Simulation summary

Task: estimate the the RPA on formation and cohesion (on PBEsol's orbitals) result for Zr2Hg in I4/mmm.
Answer: E_coh (RPA) 4.33 eV atom⁻¹

Task: estimate the the RPA on formation and cohesion (on PBEsol's orbitals) result for YRhSn in P-62m.
Answer: E_coh (RPA) 5.15 eV atom⁻¹

Task: estimate the the RPA on formation and cohesion (on PBEsol's orbitals) result for SnTe2S6 in R-3.
Answer: E_coh (RPA) 2.72 eV atom⁻¹

Task: estimate the the RPA on formation and cohesion (on PBEsol's orbitals) result for Zr2AgIn in P4/mmm.
Answer: E_coh (RPA) 4.50 eV atom⁻¹

Q: What does the RPA on formation and cohesion (on PBEsol's orbitals) give for PdIn in Pm-3m?
A: The E_coh (RPA) is 3.54 eV atom⁻¹.

Task: estimate the the RPA on formation and cohesion (on PBEsol's orbitals) result for Li2CdSn in Fm-3m.
Answer: E_coh (RPA) 2.06 eV atom⁻¹

Q: What does the RPA on formation and cohesion (on PBEsol's orbitals) give for Cu3Au-type Pd3Sn?
A: The E_coh (RPA) is 3.99 eV atom⁻¹.

Task: estimate the the RPA on formation and cohesion (on PBEsol's orbitals) result for LiBaAs in P63/mmc.
Answer: E_coh (RPA) 3.17 eV atom⁻¹